LDA run on orthorhombic TiPtSi2 (space group Pmc21, No. 26) finished: average DOS within approximately ±0.2 eV of the Fermi level = 0.464 states/eV per atom
r²SCAN run on rhombohedral sodium lanthanum oxide (space group R-3m, No. 166), (11-20) slab, 7.2 Å thin film finished: ionisation energy = 3.8 eV